DFT results

With PBEsol, we obtain for Pb₄TeSe₃ (No. 12) a V/N of 30 Å³ per atom.
Calculations on the (101) facet of Hf₅Fe₄Cu (No. 123) (6.1 Å thick film) with PBEsol yield a surface energy σ of 2.8 J/m^2.
Calculations on the (010) surface of Ag2SiTe3 (Cmc21) (3.8 Å film) with WC (remark: doubtful: it includes the strain energy of another functional's geometry) yield a surface energy σ of 0.2 J/m^2.
Calculations on PdAu₃ (No. 25) with HSE06 yield a N(E) within ~0.4 eV of EF of 0.253 states/eV per atom.
Calculations on ilmenite-type ZnTiO₃ (No. 148) with DD-r²SCANH yield a calculated width of the largest electronic gap close to EF of 5.041 eV and a calculated electronic gap between occupied and empty levels of 5.041 eV. Experiment gives ZnTiO3 (R-3) a band gap of 3.1 eV.
Calculations on the (311) facet of L12 Pd₃Ag (10.6 Å thick film) with r2SCAN yield a N(E) within ~0.2 eV of EF of 1.105 states/eV per atom.
With r²SCAN+D3(BJ), we obtain for a neutral missing gallium atom (next to 2 N) in Ga₂NAs (No. 8) (32-atom simulation cell) a N(E) within ~0.4 eV of EF of 0.134 states/eV per atom.
With r2SCAN, we obtain for the (110) surface of MgSc2Ni (P4/mmm) (6.8 Å film) an average nearest-neighbour interatomic distance of 2.749 Å, a separation of the film's two opposite outermost atomic planes of 4.531 Å and a closest atom–atom distance of 2.501 Å.
With PBEsol, we obtain for Ca₂W₂N₅ (No. 12) a V/N of 14 Å³ per atom.
With r2SCAN, we obtain for the (010) facet of Pt₂GeBi (No. 57) (3.6 Å thick film) a calculated Eg of 0.0 eV.
Calculations on the (112̄0) facet of CuO₂Br (No. 166) (9.4 Å thick film) with r2SCAN yield a calculated Eg of 0.0 eV.
Calculations on neutral lanthanum on the silver site in SrLa₂Ag₂Al₇ (No. 12) (pure-element reservoirs, 36-atom supercell) with HSE06 (remark: doubtful: it includes the strain energy of another functional's geometry) yield an E_f of 1.7 eV.
Calculations on ScTi2Sb (Cmcm) with PET-MAD-S 1.6 (machine-learned potential) yield a V/N of 20 Å³ per atom.
With PET-OMat-S (machine-learned potential), we obtain for Zr₄CN (No. 109) (remark: without LO-TO splitting) a top zone-centre optical mode of 553 cm-1.
Calculations on Ba₄SrTa₄O₁₅ (No. 164) with SevenNet-l3i5 (machine-learned potential) yield an incompressibility of 116 GPa.
Calculations on neutral aluminum on the copper site in V₂CuAl (No. 123) (pure-element reservoirs, 32-atom supercell) with vdW-DF2 (remark: doubtful: it includes the strain energy of another functional's geometry) yield an E_f of -0.4 eV.